Simulation summary

We ran HSE06 ΔSCF on a Si atom (bonded to 1 H at 1.70 Å and 4 Si at 2.35 to 2.54 Å; bonded to the added H; 0.9 Å into the Si from the interface) at interstitial H (charge -1; 1.9 Å into the Si from the interface) in a stack of fully strained Si on Si0.75Ge0.25(001) (remark: atoms' shifts narrowly missed their lab check; one small model of the interface; the frozen core made Si's shifts 12% too large in test molecules; includes this model's interface dipole) and found that its ΔEB(Si 2p) with respect to the mean EB inside the Si0.75Ge0.25 without the defect is -0.43 eV.

We ran DFT-HSE06 on an O vacancy with added H near the interface of monoclinic HfO2(001) on amorphous SiO2 (at a depth of 0.8 Å in monoclinic HfO2 from interface 2) (remark: one site in one model; includes a wider rearrangement of the stack; this method missed its lab check) and found that its Fermi level above the monoclinic HfO2 VBM at which charge states 0 and -1 have equal formation energy is 5.03 eV.

When the reaction Rh(C2H4)2(Cp)* + H* → Rh(C2H4)2* + CpH* on Rh(100) is calculated with harmonic transition-state theory on r2SCAN+rVV10//rev-vdW-DF2 (remark: the same calculation in rev-vdW-DF2 missed its lab check on barriers; the path may rise further; the barrier may be far too high, as the path may not begin at the reactant's lowest pose; only an estimate, as no saddle converged), the 300 °C reverse rate constant per site at unit coverages, log10(k/s⁻¹) is 0.2.

When a Ga atom (bonded to 4 O; 3.85 Å from the defect) at an O vacancy with one H 2.5 Å away (charge -1; as H on metal; the missing O was bonded to 2 Ga and 1 Zn; the metals nearest to the vacant site are Ga at 1.4 Å, Zn at 1.6 Å, Ga at 2.9 Å, Ga at 3.4 Å and Zn at 3.4 Å) in amorphous phase of In-Ga-Zn-O with 2:3:1 cation stoichiometry is calculated with LAK on r2SCAN geometries (remark: such values missed their lab check; a learned potential made the glass; metals trap two of the electrons, and in HSE06 such forms are almost never as stable as charge +1), the ⁷¹Ga C_Q is 18.8 MHz.

When a surface F atom (bonded to Al; accepting an H bond from N; 0.1 Å below the adsorbate-free surface's top heavy atom; F-Al 1.67 Å; one of 3 alike) beside intact adsorbed NH3 on AlN(0001) with 3/4 ML of F (1 ML = one per top-layer Al atom) (surface coverage 1.00 nm⁻²) is calculated with r2SCAN ΔSCF on r2SCAN+rVV10 geometries (remark: its lab check passed, but had no case like this; the slab has an unscreened polarization field; the slab's own field lowers the top's lines by roughly 0.55 eV against the substrate's; a bond of the surface opens), the F 1s core-level binding energy (CLBE, from the surface's pre-adsorption vacuum level, aligned to one measured peak) is 690.62 eV.

We ran PBEsol on HSE06 geometries on the F-Ge pair (F_O–Ge_Al) in corundum (Al2O3) (charge -1, spin 1/2, about C1 symmetry, nucleus: O with 4 Al at 1.87 to 1.98 Å, 2.89 Å from the atom with the most spin) (remark: this charge is never the stable one) and found that its a_iso(¹⁷O) is -76.7 MHz, its electron–nuclear dipolar coupling constant T for ¹⁷O (A∥ = A_iso + 2T) is -5.53 MHz, its ¹⁷O nuclear quadrupole coupling e²Qq/h is 2.33 MHz and its Voronoi spin population of the atom is 0.060 electrons.

When the reaction NH3(g) → NH2* + H* (dissociative adsorption; NH2 goes to the In atom and H to the N atom) at two bonded surface atoms (bare In and bare N) on clean (11-20) surface of InN (1.40 nm² surface cell) is calculated with ωB97M-V//r2SCAN+rVV10 (remark: r2SCAN+rVV10 missed its lab check on barriers), the transition-state energy relative to the adsorbed state is 1.30 eV, the ΔE‡ measured from the infinitely separated reactants is -0.27 eV and the reverse barrier is 1.21 eV.

We ran DFT-r2SCAN on V_O near the a-SiO2/β-Ga2O3(-201) interface (1.7 Å into the β-Ga2O3 from interface 1, at a site bonded to 3 Ga, Fermi level at the VBM of β-Ga2O3, against O2 molecules) (remark: one site in one model; not checked against measurements) and found that its ΔEf, charge state +1 is 2.17 eV and its ΔEf, charge state 0 is 4.16 eV.

We ran PBEsol on r2SCAN geometries on Hf incorporated on the Ta sublattice in Ta2N [P-31m, trigonal] (remark: not checked against measurements) and found that its heat of solution of hafnium (references: bulk Hf and bulk Ta) is -0.63 eV.

We ran DD-PBE0 on HSE06 geometries on the La-W pair (La_Zr–W_Hf) in ordered Hf0.5Zr0.5O2 [Pc, monoclinic] (polar orthorhombic phase, Hf and Zr in alternate (001) planes, charge -3, spin 1, about C1 symmetry, nucleus: La with 8 O at 2.22 to 2.65 Å, part of the defect, 3.66 Å from the atom with the most spin) and found that its Voronoi spin population of the atom is 0.009 electrons.

When vanadium incorporated on the Ti sublattice in anatase (TiO2) (net spin moment: 1 μB for charge 0, 2 μB for charge -1) is calculated with DFT-HSE06, the trap level Et − Ev (0/1-) is 2.95 eV and the trap depth Ec − Et (0/1-) is 0.72 eV.

When the CHOH* fragmentation step giving CH* + OH* on an Ir(100) slab is calculated with rev-vdW-DF2, the C–O distance in the transition state, breaking bond is 1.78 Å, the transition-state imaginary-mode wavenumber with immobile slab atoms, sign dropped is 370 cm-1, the q_ads(TS), net Bader charge is -0.42 e and the ZPE correction to Ea,fwd is -0.05 eV.

When substitutional Nb at the Si site 4.2 Å below the Ru/Si-terminated CsCl-type RuSi(110) surface is calculated with rev-vdW-DF2, the height h of Nb above the top atoms of the bare surface is -4.16 Å, the Nb displacement from the ideal lattice site is 0.06 Å, the r(Nb–nearest Ru) is 2.55 Å, the r(Nb–nearest Si) is 2.93 Å, the net Bader charge of Nb is 1.30 e and the maximum atomic displacement d_max in the host is 0.12 Å.

We ran r2SCAN on HSE06 geometries on the B-vacancy pair (B_Ga–v_Ga) in cubic GaAs (charge -2, spin 1/2, about Cs symmetry, nucleus: Ga with 4 As at 2.44 to 2.50 Å, 2.5 Å from the atom with the most spin, mean of 2 alike) (remark: the isotropic part lacks core polarization; in a test radical the isotropic part was over 25% off the all-electron value) and found that its isotropic hyperfine parameter a(⁶⁹Ga) is -33.7 MHz and its dipolar hyperfine coupling T(⁶⁹Ga) (A∥ = A_iso + 2T) is 3.20 MHz.

When the C-C pair (C_B–C_B) in c-BN (charge +1, spin 1/2, about Cs symmetry, nucleus: B with 4 N at 1.55 to 1.57 Å, 2.35 Å from the atom with the most spin, mean of 2 alike) is calculated with r2SCAN on HSE06 geometries, the e²qQ/h for ¹¹B is 0.41 MHz and the Voronoi spin population of the atom is 0.019 electrons.

We ran LAK on r2SCAN geometries on an O atom (bonded to 4 In at 2.14 to 2.19 Å) in amorphous In-Zn-O with In:Zn = 5:1 (quenched, defect-free, sample ID 5) (remark: such values missed their lab check; a learned potential made the glass) and found that its ¹⁷O quadrupolar coupling constant C_Q is 1.44 MHz.

We ran LAK on r2SCAN geometries on the metal with the most spin at an O vacancy holding one H (charge 0; with one electron trapped on metals) in low-density a-InGaZnO4 (ρ = 5.53 g/cm³) (remark: not checked against measurements; a learned potential made the glass; the isotropic part lacks core polarization; such forms are almost never the stable ones; most sites may ionize in a larger cell; some sites aren't minima in HSE06) and found that its isotropic ¹¹⁵In hyperfine coupling (mean over the 3 sites where it's bonded to 4 O and 1 H) is 4370 MHz and its a_iso(¹¹⁵In), mean of 3 sites with 5 O bonded is 3717 MHz.

We ran r2SCAN+rVV10//rev-vdW-DF2 on the surface reaction CH3CH* → CH3* + CH* on C54 TiSi2(131) (Si/Ti termination, a < b < c setting) (remark: the same calculation in rev-vdW-DF2 missed its lab check) and found that its activation barrier relative to the adsorbed reactant is 1.39 eV.

We ran r2SCAN+rVV10 on rocksalt CaO with 2 Ca replaced by Zn in a supercell of 16 formula units (one quasi-random cell, stress-free, space group Fmm2, pseudocubic axes a ≤ b ≤ c) (remark: not checked against measurements; functionals disagree on whether it's polar; includes local shifts around the defects) and found that its average polar displacement of Ca along a is 0.000 Å, its average polar displacement of Ca along b is 0.001 Å, its mean Ca polar displacement along the c axis is 0.001 Å and its polarization estimated from nominal ionic charges is 0.3 μC/cm².

We ran r2SCAN+rVV10 on a single Hf adatom on bare NiSi(010), in the setting Pnma, whose b is the shortest axis (remark: this method missed its lab check on barriers; a lower site may have been missed; the adatom is metastable, as it's lower once it enters or rearranges the surface; it may sink or react before it hops; the thin slab distorts; the surface is metastable, as it has a lower form) and found that its adatom migration barrier for hopping in the most favourable direction is 0.592 eV.

We ran r2SCAN on r2SCAN+rVV10 geometries on a B atom (bonded to 3 C, and to O of the surface) of intact adsorbed BMe3 on amorphous HfO2 with 6.7 OH per nm² (coverage 0.84 per nm²) (remark: one small patch, and a learned potential made the glass) and found that its Bader atomic charge q(B) in the electronic ground state is 2.02 e, its net Bader charge of the core-ionized boron atom, core-hole charge included is 0.41 e and its core-hole-induced increase in the adsorbate's Bader electron count (overestimates CT) is 0.33.

We ran LAK on r2SCAN+rVV10 geometries on 2H-WSe2 (P63/mmc) with Ge on 2.08% of the Se sites (6.7×10²⁰ cm⁻³) (bulk layered crystal, periodic array of neutral dopants, at the undoped r2SCAN+rVV10 lattice, no spin-orbit coupling) (remark: not checked against measurements; the valence band edge is ill-defined) and found that its valence band edge shift due to doping (lowest split component) is -0.104 eV, its spectral weight of the lowest VBM-derived level is 77 %, its shift caused by doping in the second lowest of the levels split from the top of the valence band is 0.553 eV and its spectral weight in the next-to-lowest level arising from valence band edge splitting is 21 %.

We ran harmonic transition-state theory on RPBE//rev-vdW-DF2 on the reaction Al(N(CH3)2)3Cl* → Al(N(CH3)2)3* + Cl* on Al-terminated Ni2Al3(10-11) and found that its log10 of the rate constant of the forward reaction in s⁻¹ at 200 °C is 8.4, its log10 of the rate constant of the forward reaction in s⁻¹ at 300 °C is 9.4, its log10 of the rate constant of the forward reaction in s⁻¹ at 400 °C is 10.1 and its 300 °C reverse rate constant per site at unit coverages, log10(k/s⁻¹) is -1.0.

When C incorporated on the O sublattice in monoclinic ZrO2 (oxygen site having 3 zirconium neighbours, mean distance 2.09 Å, excess of spin-up over spin-down worth 1 μB at charge +5 and 0 μB at charge +4, charge +5 relaxed to a metastable form) is calculated with DFT-r2SCAN (remark: it has rearranged away from the named sites; one charge is never the lowest (negative U); such energies were too low in their lab check), the vertical optical emission energy, conduction band to defect, charge +5 before capture is 1.86 eV.

We ran RPBE//rev-vdW-DF2 on HI(ads) → H(ads) + I(ads) over Ru(0001) at 5.9 nm⁻² C2H5 precoverage (surface cell area 1.02 nm²) (remark: the barrier may be too low, as DFT didn't follow the whole path) and found that its activation barrier relative to the adsorbed reactant is 0.55 eV, its reverse activation barrier from the separately adsorbed products is 2.07 eV and its apparent activation energy relative to the gas-phase reactant is 0.64 eV.

When I_i migration in IrAl [Pm-3m, cubic] (highest-lying saddle configuration for diffusion in 3D, iodine neighboured by 3 Al and 5 Ir, host aluminum dislodged from lattice sites) is calculated with DFT-r2SCAN (remark: the real crystal is probably full of vacancies, unlike this ideal one), the I Bader charge is -0.47 e and the I Bader volume is 18.9 Å³.

We ran r2SCAN+rVV10 on a single Pt adatom on Mo(110)-(2×1)-O with 0.5 ML of O in threefold hollow sites (reacted surface configurations included) (remark: this method missed its lab check; may include a change of the surface itself; it reacts with the surface, and a lower structure may well be missing) and found that its adatom adsorption energy vs. free atom, sign chosen so that positive means bound is 5.68 eV.

We ran r2SCAN+rVV10 on a gain peak (mostly the antisymmetric C-H stretch of CH3 bonded to Si) in the infrared difference spectrum (after less before, reacting groups only, field normal to the surface, 20 cm-1 line width) of the step O-H* + SiMe3(NMe2) → O-SiMe3* + HNMe2 on α-quartz SiO2(0001) surface with 9.7 geminal silanols/nm² (cell area 1.4 nm²) (remark: not checked against measurements; the product may have lower forms) and found that its integrated absorption intensity A gained per cell, as for one IR line of equal height is 14 km/mol.

We ran ωB97M-V/SMD//B3LYP-D4 on aqueous Si-Ge scission with F⁻ as the etching species (Si(GeH3)(OH)2-GeH3 cluster for SiGe) (plus 2 explicit H2O, etchant conc. 1 M, proceeding associatively) (remark: this method missed its lab check) and found that its relative Gibbs energy of the post-reaction complex (25 °C, separated reactants as zero) is -77.6 kJ mol⁻¹.

When an O atom (bonded to 2 In and 2 Zn; 2.96 Å from the defect) at an O vacancy with one H 2.0 Å away (charge -1; as H on metal; the missing O was bonded to 3 In and 1 Zn; the metals nearest to the vacant site are Zn at 1.5 Å, In at 2.0 Å, In at 2.3 Å, In at 2.8 Å and In at 3.0 Å) in amorphous In-Zn-O with In:Zn = 1:1 is calculated with DFT-r2SCAN (remark: such values missed their lab check; a learned potential made the glass; it may ionize in a larger cell; metals trap two of the electrons, and in HSE06 such forms are almost never as stable as charge +1), the ¹⁷O quadrupolar coupling constant C_Q is 1.47 MHz and the η (EFG) is 0.32.

When an O atom (bonded to 3 Ga and 1 Zn; to 2 Ga and 1 Zn without the defect; 2.70 Å from the defect) at interstitial H (charge -1; as a hydroxyl; nearest metals Zn at 2.5 Å, In at 2.6 Å, In at 2.8 Å, In at 2.9 Å and In at 3.3 Å) in amorphous phase of In-Ga-Zn-O with 10:1:1 cation stoichiometry is calculated with DFT-r2SCAN (remark: not checked against measurements; a learned potential made the glass; it may ionize in a larger cell; metals trap two of the electrons, and in HSE06 such forms are almost never as stable as charge +1; without the cell's charged background, about 0.2 eV higher per unit of positive charge; with the core hole its sign may differ), the initial-state O 1s core-level binding energy shift relative to the O average in the defect-free film is -0.22 eV and the initial-state chemical shift of the O 1s XPS binding energy from the same atom's defect-free value is -0.52 eV.

When Rh_i in amorphous La2Si2O7 (defect charge +1, ensemble average over cells) is calculated with r2SCAN+rVV10 on r2SCAN geometries (remark: not checked against measurements; a learned potential made the glass), the migration barrier over 10 Å from the lowest-energy site is 2.45 eV.